Compound & Symmetry & Theory & Remark & Result \\
\hline
rock salt yttrium monoselenide & - & r2SCAN + Boltzmann transport with electron-phonon scattering & this method missed its lab check; the lattice has imaginary phonons at 295 K in one or more functionals; the phonons aren't converged & phonon-limited resistivity at 295 K 38.3 μΩ cm; electron mean free path at 295 K, as ρλ over the phonon-limited resistivity 2.79 nm \\
hcp ruthenium metal & - & r2SCAN + SOC + Boltzmann transport & - & phonon-limited resistivity at 295 K (along a) 7.20 μΩ cm; phonon-limited resistivity at 295 K (along c) 5.51 μΩ cm; phonon-limited resistivity at 295 K (averaged over directions) 6.53 μΩ cm \\
blue gold (AuIn$_2$) & - & RPBE + Boltzmann transport & the same calculation in r2SCAN missed its lab check & phonon-limited resistivity at 295 K 9.77 μΩ cm; phonon-limited resistivity at 373 K 12.4 μΩ cm; phonon-limited resistivity at 673 K 22.5 μΩ cm \\
niobium tin carbide MAX phase & - & r2SCAN + Boltzmann transport with electron-phonon scattering & this method missed its lab check & phonon-limited resistivity at 295 K (along a) 14.1 μΩ cm; phonon-limited resistivity at 295 K (along c) 30.3 μΩ cm; phonon-limited resistivity at 295 K (from the conductivity's mean over directions) 17.1 μΩ cm; electron mean free path at 295 K, as ρλ over the phonon-limited resistivity 6.62 nm \\
BaAu$_2$ & P6/mmm, hexagonal & PBEsol + Boltzmann transport with electron-phonon scattering & the same calculation in r2SCAN missed its lab check & phonon-limited resistivity at 295 K (along a) 15.4 μΩ cm; phonon-limited resistivity at 295 K (along c) 30.4 μΩ cm; phonon-limited resistivity at 295 K (from the conductivity's mean over directions) 18.4 μΩ cm; electron mean free path at 295 K, as ρλ over the phonon-limited resistivity 12.2 nm \\
rock-salt ZrN & Fm-3m & RPBE + Boltzmann transport with electron-phonon scattering & the same calculation in r2SCAN missed its lab check; the phonons aren't converged & phonon-limited resistivity at 295 K 13.9 μΩ cm; electron mean free path at 295 K, as ρλ over the phonon-limited resistivity 4.87 nm \\
AlB2-type yttrium diboride & - & r2SCAN + Boltzmann transport with electron-phonon scattering & this method missed its lab check & phonon-limited resistivity at 295 K (along a) 13.8 μΩ cm; phonon-limited resistivity at 295 K (along c) 15.2 μΩ cm; phonon-limited resistivity at 295 K (from the conductivity's mean over directions) 14.2 μΩ cm; electron mean free path at 295 K, as ρλ over the phonon-limited resistivity 8.71 nm \\
B82-Zr$_2$Al & P6$_3$/mmc, hexagonal & r2SCAN + Boltzmann transport with electron-phonon scattering & this method missed its lab check & phonon-limited resistivity at 295 K (along a) 67.8 μΩ cm; phonon-limited resistivity at 295 K (along c) 43.3 μΩ cm; phonon-limited resistivity at 295 K (from the conductivity's mean over directions) 57.1 μΩ cm; electron mean free path at 295 K, as ρλ over the phonon-limited resistivity 2.23 nm \\
Heusler ScAu$_2$In & - & r2SCAN + Boltzmann transport with electron-phonon scattering & this method missed its lab check; the phonons aren't converged & phonon-limited resistivity at 295 K 23.1 μΩ cm; electron mean free path at 295 K, as ρλ over the phonon-limited resistivity 4.82 nm \\
Ru$_2$Al$_3$ & I4/mmm, tetragonal & r2SCAN + Boltzmann transport & this method missed its lab check & phonon-limited resistivity at 295 K (along a) 6.26 μΩ cm; phonon-limited resistivity at 295 K (along c) 21.0 μΩ cm; phonon-limited resistivity at 295 K (averaged over directions) 8.17 μΩ cm \\
CsCl-type PdIn & - & r2SCAN + Boltzmann transport with electron-phonon scattering & this method missed its lab check & phonon-limited resistivity at 295 K 10.2 μΩ cm; electron mean free path at 295 K, as ρλ over the phonon-limited resistivity 8.86 nm \\
hcp zinc & - & PBEsol + Boltzmann transport & - & phonon-limited resistivity at 295 K (along a) 5.20 μΩ cm; phonon-limited resistivity at 295 K (along c) 5.88 μΩ cm; phonon-limited resistivity at 295 K (averaged over directions) 5.41 μΩ cm \\
α-LiBi & - & PBEsol + Boltzmann transport & the same calculation in r2SCAN missed its lab check & phonon-limited resistivity at 295 K (along a) 7.50 μΩ cm; phonon-limited resistivity at 295 K (along c) 19.3 μΩ cm; phonon-limited resistivity at 295 K (averaged over directions) 9.42 μΩ cm \\
Rb & Im-3m & RPBE + Boltzmann transport with electron-phonon scattering & - & phonon-limited resistivity at 295 K 15.8 μΩ cm; electron mean free path at 295 K, as ρλ over the phonon-limited resistivity 17.4 nm \\
AlB2-type BaGa2 & P6/mmm & RPBE + Boltzmann transport with electron-phonon scattering & the same calculation in r2SCAN missed its lab check & phonon-limited resistivity at 295 K (along a) 75.5 μΩ cm; phonon-limited resistivity at 295 K (along c) 237 μΩ cm; phonon-limited resistivity at 295 K (from the conductivity's mean over directions) 97.7 μΩ cm; electron mean free path at 295 K, as ρλ over the phonon-limited resistivity 2.85 nm \\
L21 ScCu$_2$Ga & - & r2SCAN + Boltzmann transport with electron-phonon scattering & this method missed its lab check & phonon-limited resistivity at 295 K 17.4 μΩ cm; electron mean free path at 295 K, as ρλ over the phonon-limited resistivity 7.49 nm \\
Li2RhAl & F-43m & PBEsol + Boltzmann transport & the same calculation in r2SCAN missed its lab check & phonon-limited resistivity at 295 K 7.03 μΩ cm; phonon-limited resistivity at 373 K 9.23 μΩ cm; phonon-limited resistivity at 673 K 17.5 μΩ cm \\
strontium (Sr) & Im-3m, cubic & r2SCAN + Boltzmann transport with electron-phonon scattering & - & phonon-limited resistivity at 295 K 22.0 μΩ cm; electron mean free path at 295 K, as ρλ over the phonon-limited resistivity 11.6 nm \\
B2 AgZn & - & RPBE + Boltzmann transport & the same calculation in r2SCAN missed its lab check & phonon-limited resistivity at 295 K 7.18 μΩ cm; phonon-limited resistivity at 373 K 9.13 μΩ cm; phonon-limited resistivity at 673 K 16.5 μΩ cm \\
B2 LuMg & - & r2SCAN + Boltzmann transport with electron-phonon scattering & this method missed its lab check & phonon-limited resistivity at 295 K 19.1 μΩ cm; electron mean free path at 295 K, as ρλ over the phonon-limited resistivity 5.72 nm \\
NaCl-type scandium monosulfide & - & RPBE + Boltzmann transport with electron-phonon scattering & the same calculation in r2SCAN missed its lab check; the phonons aren't converged & phonon-limited resistivity at 295 K 48.9 μΩ cm; electron mean free path at 295 K, as ρλ over the phonon-limited resistivity 1.80 nm \\
HfCo2Si2 & I4/mmm & r2SCAN + Boltzmann transport with electron-phonon scattering & this method missed its lab check & phonon-limited resistivity at 295 K (along a) 17.9 μΩ cm; phonon-limited resistivity at 295 K (along c) 7.39 μΩ cm; phonon-limited resistivity at 295 K (from the conductivity's mean over directions) 12.2 μΩ cm; electron mean free path at 295 K, as ρλ over the phonon-limited resistivity 10.1 nm \\
Heusler MgNi$_2$In & - & r2SCAN + SOC + Boltzmann transport & the same calculation in r2SCAN missed its lab check & phonon-limited resistivity at 295 K 6.62 μΩ cm; phonon-limited resistivity at 373 K 8.48 μΩ cm; phonon-limited resistivity at 673 K 15.5 μΩ cm \\
Heusler ScPd2In & Fm-3m & RPBE + Boltzmann transport with electron-phonon scattering & the same calculation in r2SCAN missed its lab check; the lattice has imaginary phonons at 295 K in one or more functionals & phonon-limited resistivity at 295 K 17.8 μΩ cm; electron mean free path at 295 K, as ρλ over the phonon-limited resistivity 5.76 nm \\